DFT results

At the r2SCAN+rVV10 level, C6H4CuN4O2 (space group P2_1/c) shows a hydrostatic pressure coefficient of the energy gap of 10.7 meV/GPa, a theoretical dE_g/d ln V of -0.23 eV, a theoretical volume deformation potential of the minimum direct band gap of -0.39 eV, a d ln μ/d ln V of the magnetic moment μ of 0.04 and a bulk modulus −V(∂P/∂V) of 21.6 GPa. According to r2SCAN+rVV10, Zn(H2SO4)2(HSO4)2 (space group P2_1/c) has a hydrostatic pressure coefficient of the energy gap of 59.6 meV/GPa, a theoretical dE_g/d ln V of -1.28 eV, a theoretical volume deformation potential of the minimum direct band gap of -2.05 eV and a bulk modulus −V(∂P/∂V) of 21.5 GPa. According to r²SCAN, KNdP4O12 (space group P2_1) (remark: 4f levels left out) has a hydrostatic pressure coefficient of the energy gap of 73.1 meV/GPa, a theoretical dE_g/d ln V of -3.49 eV, a theoretical volume deformation potential of the minimum direct band gap of -3.02 eV and a bulk modulus −V(∂P/∂V) of 47.8 GPa. According to r2SCAN+U, Ni3OF5 (space group P1) has a hydrostatic pressure coefficient of the energy gap of -32.4 meV/GPa, a theoretical dE_g/d ln V of 3.94 eV, a theoretical volume deformation potential of the minimum direct band gap of 3.92 eV, a d ln μ/d ln V of the magnetic moment μ of 0.04 and a bulk modulus −V(∂P/∂V) of 122 GPa.